First-principles data

Calculations on NbRhCo4 (F-43m) with SOGGA yield a DOS within ~0.2 eV of EF of 1.596 states/eV per atom, a spin polarization P close to the Fermi level of -62.21 % and a largest atomic spin magnetic moment of 1.347 Bohr magnetons.

With r2SCAN+D3(BJ), we obtain for YSeI (Pmmn) (remark: without LO-TO splitting) a highest optical phonon frequency at Γ of 202 cm-1.

Calculations on Y3NbRu4 (P4/mmm) with GGA-PBEsol yield a bulk modulus B of 150 GPa.

With GGA-PBEsol, we obtain for chalcopyrite CuBSe2 (I-42d) a formation energy of -0.1 eV atom⁻¹.

Calculations on Cr3Si-type Nb3Rh with PET-OMAD-S (machine-learned potential) yield a bulk modulus B of 183 GPa.

With HSE06, we obtain for Ge5SSe2Te2 (Cm) a calculated band-gap energy of 0.7 eV.

With r²SCAN, we obtain for CaLaAsTe (R3m) (constrained to the CaLaAsSe lattice) a static relative permittivity of 16.

Calculations on B2NAs (P-4m2) (at 7.5 GPa) with PET-MAD-S 1.6 (machine-learned potential) yield a cell volume per atom of 9 Å3/atom.

Calculations on NbZr3Ga2 (Fmm2) with MACE-MPA-0 (machine-learned potential) yield a lowest q = 0 optical phonon frequency ν_opt (minus sign if imaginary) of 62.33 cm-1.

With r²SCAN, we obtain for La2SH4 (R-3m) (constrained to the Ac2SH4 lattice) a calculated minimum direct band gap of 2.406 eV.

With optPBE-vdW, we obtain for YZr2Al (P4/mmm) a formation energy of -0.2 eV atom⁻¹.

Calculations on CaPdAg4 (F-43m) with PET-OMAD-S (machine-learned potential) yield a formation energy of -0.2 eV atom⁻¹.